Calculated properties

Q: What does PBEsol on HSE06 geometries give for interstitial Fe next to interstitial H in diamond cubic Si (Fd-3m) (charge 0, spin 3/2, about Cs symmetry, nucleus: Si with 4 Si at 2.34 to 2.42 Å and 1 Fe at 2.49 Å, 2.49 Å from the atom with the most spin) (remark: the isotropic part lacks core polarization)?
A: The isotropic hyperfine interaction with the ²⁹Si nucleus is 1.91 MHz and the ²⁹Si anisotropic hyperfine parameter b (with A∥ = a + 2b) is 1.50 MHz.